First-principles data

According to HISS, the (010) surface of CdZnS2 in Pmc21 (13.8 Å film) (remark: doubtful: it includes the strain energy of another functional's geometry) has a specific surface energy of 0.46 J/m2.